HSE06 run on zinc-blende InP (F-43m), Re on In's site finished: zero phonon line (electron capture at charge +1) = 0.90 eV, relaxation energy (electron capture at charge +1) = 0.13 eV, mean phonon energy (electron capture at charge +1) = 25 meV, lower bound on the Huang Rhys factor (electron capture at charge +1) = 5.1, classical barrier to nonradiative capture (electron capture at charge +1) = 1.15 eV, emission peak if radiative (electron capture at charge +1) = 0.77 eV
DD-RSH-CAM run on cubic dysprosia, F at an interstitial site (remark: a lower state may be missing; this method missed its lab check on levels) finished: zero phonon line (electron capture at charge 0) = 5.13 eV, relaxation energy (electron capture at charge 0) = 1.36 eV, mean phonon energy (electron capture at charge 0) = 46 meV, lower bound on the Huang Rhys factor (electron capture at charge 0) = 29.3, classical barrier to nonradiative capture (electron capture at charge 0) = 2.62 eV, emission peak if radiative (electron capture at charge 0) = 3.77 eV